TiSiO4 (space group Cmmm, #65), (100) facet, 9.5 Å film by GGA-PBE → mean distance to the nearest neighbour 1.791 Å, distance between the film's outermost nuclei 8.780 Å, shortest distance between two atoms 1.699 Å
Ru3Fe (space group P63/mmc, #194), (0001) facet, 10.4 Å film by GGA-PBEsol (remark: doubtful) → mean distance to the nearest neighbour 2.500 Å, distance between the film's outermost nuclei 8.214 Å, shortest distance between two atoms 2.457 Å
GeSb2Te4 (space group R3m, #160), 2D sheet, 2 layers by r²SCAN+rVV10 → mean distance to the nearest neighbour 2.966 Å, height between the outermost atoms 25.20 Å, mean spacing of the layers 14.15 Å
NbAl3, (100) film, about 8 Å thick, with W for the outermost Al by GGA-PBEsol → mean distance to the nearest neighbour 2.691 Å, height between the outermost atoms 6.093 Å, distance from a replaced site to the nearest atom of the rest of the film 2.709 Å
Pd2TeS3, 2D sheet by GGA-PBE → mean distance to the nearest neighbour 2.298 Å, height between the outermost atoms 1.703 Å, lattice constant a 5.605 Å, lattice constant b 5.750 Å, mean distance from S to its 3 nearest neighbours 2.320 Å
hexagonal FeTe (space group P63/mmc), (11-20) surface, 8.0 Å film by GGA-PBEsol → mean distance to the nearest neighbour 2.528 Å, distance between the film's outermost nuclei 6.367 Å, shortest distance between two atoms 2.491 Å
zinc-blende BiGa, (110) facet, 4.6 Å film by GGA-PBE → mean distance to the nearest neighbour 2.753 Å, distance between the film's outermost nuclei 2.911 Å, shortest distance between two atoms 2.753 Å
BiSbSe2Te (space group R-3m), sheet, 3 layers by PBE+D3(BJ) → mean distance to the nearest neighbour 2.904 Å, height between the outermost atoms 26.48 Å, mean spacing of the layers 9.632 Å